Simulation summary

PET-OMAD-S (machine-learned potential) gives Ba₃SSe₂ (P-3m1) a shear modulus (VRH average) of 21.58 GPa, a Young's modulus E in the Hill approximation of 54.84 GPa, a single-crystal elastic constant C11 of 66.85 GPa, a single-crystal elastic constant C12 of 22.34 GPa, a single-crystal elastic constant C13 of 30.44 GPa and a single-crystal elastic constant C33 of 59.12 GPa.

PBEsol gives NiTa₃ (Pm-3n) a shear modulus (VRH average) of 102.8 GPa, a Young's modulus E in the Hill approximation of 266.5 GPa, a single-crystal elastic constant C11 of 437.2 GPa, a single-crystal elastic constant C12 of 108.8 GPa, a single-crystal elastic constant C44 of 74.38 GPa and a maximum zone-centre vibrational frequency of the computational cell of 271.4 cm^-1.

MACE-MPA-0 (machine-learned potential) predicts that AlGeTe₂ (R-3m) has a shear modulus (VRH average) of 29.20 GPa, a Young's modulus E in the Hill approximation of 72.92 GPa, a single-crystal elastic constant C11 of 80.50 GPa, a single-crystal elastic constant C12 of 24.43 GPa, a single-crystal elastic constant C13 of 36.45 GPa and a single-crystal elastic constant C33 of 80.73 GPa.

MACE-MPA-0 (machine-learned potential) gives Ga₅In₂Sb₇ (R3m) a shear modulus (VRH average) of 22.33 GPa, a Young's modulus E in the Hill approximation of 57.66 GPa, a single-crystal elastic constant C11 of 81.40 GPa, a single-crystal elastic constant C12 of 29.77 GPa, a single-crystal elastic constant C13 of 25.39 GPa and a single-crystal elastic constant C33 of 89.88 GPa.

HISS predicts that CaCoS2O8 (C2/m) has a shear modulus (VRH average) of 33.54 GPa, a Young's modulus E in the Hill approximation of 85.80 GPa, a maximum local spin moment of 2.730 Bohr magnetons, a νH of 0.279, a polycrystalline longitudinal elastic wave velocity vl of 5.811 km/s and a transverse wave speed cT in a polycrystalline solid of 3.217 km/s.

PBEsol predicts that MgZn3W4O16 (P2) has a shear modulus (VRH average) of 57.30 GPa, a Young's modulus E in the Hill approximation of 152.9 GPa, a νH of 0.334, a polycrystalline longitudinal elastic wave velocity vl of 5.470 km/s and a transverse wave speed cT in a polycrystalline solid of 2.731 km/s.

PET-MAD-S 1.6 (machine-learned potential) gives Al₂As₂BP (I-4m2) a shear modulus (VRH average) of 57.83 GPa, a Young's modulus E in the Hill approximation of 141.6 GPa, a single-crystal elastic constant C11 of 166.6 GPa, a single-crystal elastic constant C12 of 26.18 GPa, a single-crystal elastic constant C13 of 56.76 GPa and a single-crystal elastic constant C33 of 158.7 GPa.

PBEsol predicts that CdHg₄SSe₄ (Imm2) has a shear modulus (VRH average) of 14.83 GPa, a Young's modulus E in the Hill approximation of 40.70 GPa, a νH of 0.372, a polycrystalline longitudinal elastic wave velocity vl of 3.125 km/s, a transverse wave speed cT in a polycrystalline solid of 1.411 km/s and a Debye temperature (elastic) of 155.7 K.

PET-OMAD-S (machine-learned potential) predicts that AlGaS₃ (R3c) has a shear modulus (VRH average) of 41.48 GPa, a Young's modulus E in the Hill approximation of 108.8 GPa, a single-crystal elastic constant C11 of 164.5 GPa, a single-crystal elastic constant C12 of 72.77 GPa, a single-crystal elastic constant C13 of 57.11 GPa and a single-crystal elastic constant C33 of 160.4 GPa.

PET-OMat-S (machine-learned potential) predicts that Co₂Pd₅Pt (I4/mmm) has a shear modulus (VRH average) of 67.13 GPa, a Young's modulus E in the Hill approximation of 176.8 GPa, a maximum zone-centre vibrational frequency of the computational cell of 241.4 cm^-1, a νH of 0.316, a polycrystalline longitudinal elastic wave velocity vl of 4.533 km/s and a transverse wave speed cT in a polycrystalline solid of 2.349 km/s.

PBEsol gives Al₂Cu₂OS₃ (Pm) a shear modulus (VRH average) of 35.79 GPa, a Young's modulus E in the Hill approximation of 94.89 GPa, a maximum zone-centre vibrational frequency of the computational cell of 539.2 cm^-1, a νH of 0.326, a polycrystalline longitudinal elastic wave velocity vl of 5.822 km/s and a transverse wave speed cT in a polycrystalline solid of 2.961 km/s.

PET-MAD-S 1.6 (machine-learned potential) gives CaClNSr (P6₃mc) a shear modulus (VRH average) of 36.44 GPa, a Young's modulus E in the Hill approximation of 89.55 GPa, a single-crystal elastic constant C11 of 110.5 GPa, a single-crystal elastic constant C12 of 33.41 GPa, a single-crystal elastic constant C13 of 24.00 GPa and a single-crystal elastic constant C33 of 111.8 GPa.

MACE-MPA-0 (machine-learned potential) gives BCIn₂Ir₂Ni₄ (I4/mmm) a shear modulus (VRH average) of 56.99 GPa, a Young's modulus E in the Hill approximation of 153.9 GPa, a maximum zone-centre vibrational frequency of the computational cell of 628.3 cm^-1, a mixing enthalpy with respect to P4/mmm IrNi₂InB and P4/mmm IrNi₂InC of -11.87 meV per atom and a νH of 0.351.

SevenNet-l3i5 (machine-learned potential) predicts that AuCuPtZn (Pmmm) has a shear modulus (VRH average) of 40.53 GPa, a Young's modulus E in the Hill approximation of 111.8 GPa, a νH of 0.379, a polycrystalline longitudinal elastic wave velocity vl of 3.782 km/s, a transverse wave speed cT in a polycrystalline solid of 1.667 km/s and a Debye temperature (elastic) of 228.0 K.

PET-OMat-S (machine-learned potential) predicts that Co₄Sb₄Se₃Te (R3) has a shear modulus (VRH average) of 66.37 GPa, a Young's modulus E in the Hill approximation of 164.4 GPa, a single-crystal elastic constant C11 of 192.7 GPa, a single-crystal elastic constant C12 of 60.09 GPa, a single-crystal elastic constant C13 of 64.11 GPa and a single-crystal elastic constant C33 of 180.5 GPa.

r2SCAN predicts that Y6TeS12 (R-3) has a shear modulus (VRH average) of 23.98 GPa, a Young's modulus E in the Hill approximation of 64.47 GPa, a single-crystal elastic constant C11 of 105.4 GPa, a single-crystal elastic constant C12 of 60.87 GPa, a single-crystal elastic constant C13 of 50.31 GPa and a single-crystal elastic constant C33 of 90.26 GPa.

r2SCAN predicts that BaSi₄Sr (C222₁) has a shear modulus (VRH average) of 37.76 GPa, a Young's modulus E in the Hill approximation of 93.67 GPa, a maximum zone-centre vibrational frequency of the computational cell of 389.8 cm^-1, a mixing enthalpy with respect to P4332 BaSi₂ and P4332 SrSi₂ of 2.645 meV per atom, a νH of 0.240 and a polycrystalline longitudinal elastic wave velocity vl of 5.373 km/s.

SevenNet-0 (machine-learned potential) predicts that CFO₃Rb₃ (P6₃/m) has a shear modulus (VRH average) of 4.89 GPa, a Young's modulus E in the Hill approximation of 13.58 GPa, a single-crystal elastic constant C11 of 42.42 GPa, a single-crystal elastic constant C12 of 13.89 GPa, a single-crystal elastic constant C13 of 11.53 GPa and a single-crystal elastic constant C33 of 27.83 GPa.

PBEsol gives Ca₃GeO₈Sr₃ (C2/m) a shear modulus (VRH average) of 62.30 GPa, a Young's modulus E in the Hill approximation of 155.6 GPa, a maximum zone-centre vibrational frequency of the computational cell of 529.8 cm^-1, a mixing enthalpy with respect to Fm-3m Ca₆GeO₈ and Fm-3m Sr₆GeO₈ of 30.30 meV per atom, a νH of 0.249 and a polycrystalline longitudinal elastic wave velocity vl of 6.605 km/s.

SevenNet-0 (machine-learned potential) predicts that GeTiZr (Pmm2) has a shear modulus (VRH average) of 37.21 GPa, a Young's modulus E in the Hill approximation of 100.9 GPa, a νH of 0.356, a polycrystalline longitudinal elastic wave velocity vl of 5.139 km/s, a transverse wave speed cT in a polycrystalline solid of 2.427 km/s and a Debye temperature (elastic) of 307.1 K.

PET-OMat-S (machine-learned potential) gives HfS₄Sr₂ (I4/mmm) a shear modulus (VRH average) of 28.72 GPa, a Young's modulus E in the Hill approximation of 74.48 GPa, a single-crystal elastic constant C11 of 124.5 GPa, a single-crystal elastic constant C12 of 23.36 GPa, a single-crystal elastic constant C13 of 34.79 GPa and a single-crystal elastic constant C33 of 114.0 GPa.

PBEsol predicts that calcite CCaO₃ (R-3c) (at 7.5 GPa) has a shear modulus (VRH average) of 34.20 GPa, a Young's modulus E in the Hill approximation of 93.30 GPa, a single-crystal elastic constant C11 of 206.1 GPa, a single-crystal elastic constant C12 of 103.3 GPa and a single-crystal elastic constant C13 of 95.27 GPa. As measured, CCaO3 (calcite, R-3c) at ambient pressure has a shear modulus of 30.6 GPa, a Young's modulus of 84 GPa (polycrystal, quasi-isotropic average), a C11 of 144 GPa, a C12 of 54.2 GPa (single crystal) and a C13 of 54.64 GPa (single crystal, 300 K).

PET-OMat-S (machine-learned potential) gives CuGaHg₂Te₄ (I-4) a shear modulus (VRH average) of 17.65 GPa, a Young's modulus E in the Hill approximation of 46.11 GPa, a single-crystal elastic constant C11 of 54.52 GPa, a single-crystal elastic constant C12 of 34.18 GPa, a single-crystal elastic constant C13 of 31.80 GPa and a single-crystal elastic constant C33 of 52.87 GPa.

N12 predicts that Li2BaSrSb2 (P-3m1) has a shear modulus (VRH average) of 24.76 GPa, a Young's modulus E in the Hill approximation of 58.98 GPa, a single-crystal elastic constant C11 of 72.89 GPa, a single-crystal elastic constant C12 of 11.63 GPa, a single-crystal elastic constant C13 of 21.21 GPa and a single-crystal elastic constant C33 of 39.71 GPa.

PBEsol predicts that AlCaGaPo₄ (I222) has a shear modulus (VRH average) of 14.36 GPa, a Young's modulus E in the Hill approximation of 37.03 GPa, a νH of 0.289, a polycrystalline longitudinal elastic wave velocity vl of 2.610 km/s, a transverse wave speed cT in a polycrystalline solid of 1.422 km/s and a Debye temperature (elastic) of 148.0 K.

PBEsol predicts that RbBaBi (P4/nmm) has a shear modulus (VRH average) of 6.40 GPa, a Young's modulus E in the Hill approximation of 16.81 GPa, a single-crystal elastic constant C11 of 23.78 GPa, a single-crystal elastic constant C12 of 13.40 GPa and a single-crystal elastic constant C13 of 8.53 GPa.

SevenNet-l3i5 (machine-learned potential) gives Ca₃CuSn₂ (P4/mmm) a shear modulus (VRH average) of 11.51 GPa, a Young's modulus E in the Hill approximation of 31.34 GPa, a single-crystal elastic constant C11 of 54.80 GPa, a single-crystal elastic constant C12 of 18.65 GPa, a single-crystal elastic constant C13 of 36.62 GPa and a single-crystal elastic constant C33 of 52.41 GPa.

PET-OMat-S (machine-learned potential) gives As₂CaNi₂Sc (P-3m1) a shear modulus (VRH average) of 28.17 GPa, a Young's modulus E in the Hill approximation of 74.81 GPa, a single-crystal elastic constant C11 of 176.8 GPa, a single-crystal elastic constant C12 of 73.24 GPa, a single-crystal elastic constant C13 of 76.20 GPa and a single-crystal elastic constant C33 of 58.73 GPa.

PET-OMAD-S (machine-learned potential) predicts that CuAgCdSnSSe3 (P1) has a shear modulus (VRH average) of 16.41 GPa, a Young's modulus E in the Hill approximation of 44.92 GPa, a maximum zone-centre vibrational frequency of the computational cell of 305.9 cm^-1, a mixing enthalpy with respect to Cm Ag₂CdSnSSe₃ and Cm Cu₂CdSnSSe₃ of -1.396 meV per atom, a νH of 0.369 and a polycrystalline longitudinal elastic wave velocity vl of 3.734 km/s.

PET-OMat-S+D3(BJ) (machine-learned potential) gives C₅Si₄Sn (R3m) a shear modulus (VRH average) of 156.9 GPa, a Young's modulus E in the Hill approximation of 368.5 GPa, a single-crystal elastic constant C11 of 412.1 GPa, a single-crystal elastic constant C12 of 81.49 GPa, a single-crystal elastic constant C13 of 54.43 GPa and a single-crystal elastic constant C33 of 493.7 GPa.

PET-OMat-S (machine-learned potential) predicts that InN₄Sc₂Y (P2/m) has a shear modulus (VRH average) of 110.0 GPa, a Young's modulus E in the Hill approximation of 272.2 GPa, a νH of 0.238, a polycrystalline longitudinal elastic wave velocity vl of 7.480 km/s, a transverse wave speed cT in a polycrystalline solid of 4.388 km/s and a Debye temperature (elastic) of 620.6 K.

MACE-MPA-0 (machine-learned potential) predicts that Co₂GaLiO₄ (I-42m) (remark: not the ground state) has a shear modulus (VRH average) of 45.33 GPa, a Young's modulus E in the Hill approximation of 119.2 GPa, a single-crystal elastic constant C11 of 129.8 GPa, a single-crystal elastic constant C12 of 86.37 GPa, a single-crystal elastic constant C13 of 96.13 GPa and a single-crystal elastic constant C33 of 158.1 GPa.